Computed values

amorphous In-Zn-O with In:Zn = 1:1, Zn atom (bonded to 5 O; to 4 O without the defect; 3.45 Å from the defect) at an O vacancy with one H 4.6 Å away (charge -1; as H on metal; the missing O was bonded to 3 In and 1 Zn; the metals nearest to the vacant site are In at 1.7 Å, In at 2.3 Å, In at 2.5 Å, In at 2.5 Å and Zn at 3.5 Å) by DFT (r2SCAN) (remark: not checked against measurements; a learned potential made the glass; it may ionize in a larger cell; metals trap two of the electrons, and in HSE06 such forms are almost never as stable as charge +1; without the cell's charged background, about 0.2 eV higher per unit of positive charge; with the core hole its sign may differ) => initial-state Zn 1s core-level shift (CLS) from the mean Zn binding energy in the defect-free film -0.81 eV, initial-state Zn 1s core-level binding energy shift relative to the same atom in the defect-free structure -0.55 eV
amorphous In-Zn oxide (In:Zn = 1:5), Zn atom (with a share of the trapped electrons; neighbours O at 2.01, 2.08 and 2.15 Å; nearest metal In at 2.61 Å; 5.16 Å from the defect) at interstitial H (charge -1; as a hydroxyl; nearest metals Zn at 2.3 Å, Zn at 2.5 Å, Zn at 2.5 Å, Zn at 2.5 Å and In at 2.8 Å) by DFT (r2SCAN) (remark: not checked against measurements; a learned potential made the glass; it may ionize in a larger cell; metals trap two of the electrons, and in HSE06 such forms are almost never as stable as charge +1; includes a lasting rearrangement of the glass; without the cell's charged background, about 0.2 eV higher per unit of positive charge; with the core hole its sign may differ) => initial-state Zn 1s core-level shift (CLS) from the mean Zn binding energy in the defect-free film 0.90 eV, initial-state Zn 1s core-level binding energy shift relative to the same atom in the defect-free structure 0.58 eV
low-density amorphous InGaZnO4 (5.24 g/cm³), Zn atom (neighbours O at 1.91, 1.98 and 2.05 Å; H at 1.62 Å; nearest metal Zn at 2.76 Å; 1.62 Å from the defect) at an O vacancy with one H 2.6 Å away (charge -1; as H on metal; the missing O was bonded to 2 In and 2 Zn; the metals nearest to the vacant site are In at 1.6 Å, In at 2.0 Å, Zn at 2.2 Å, Zn at 2.3 Å and Ga at 3.4 Å) by DFT (r2SCAN) (remark: not checked against measurements; a learned potential made the glass; metals trap two of the electrons, and in HSE06 such forms are almost never as stable as charge +1; without the cell's charged background, about 0.2 eV higher per unit of positive charge; with the core hole its sign may differ) => initial-state Zn 1s core-level shift (CLS) from the mean Zn binding energy in the defect-free film 0.28 eV, initial-state Zn 1s core-level binding energy shift relative to the same atom in the defect-free structure 0.35 eV
amorphous In-Zn-O with In:Zn = 1:3, Zn atom (bonded to 4 O; 2.79 Å from the defect) at interstitial H (charge +1; as a hydroxyl; nearest metals Zn at 2.2 Å, Zn at 2.5 Å, In at 2.7 Å, In at 2.8 Å and Zn at 2.8 Å) by DFT (r2SCAN) (remark: not checked against measurements; a learned potential made the glass; without the cell's charged background, about 0.2 eV higher per unit of positive charge; with the core hole its sign may differ) => initial-state Zn 1s core-level shift (CLS) from the mean Zn binding energy in the defect-free film 0.37 eV, initial-state Zn 1s core-level binding energy shift relative to the same atom in the defect-free structure -0.02 eV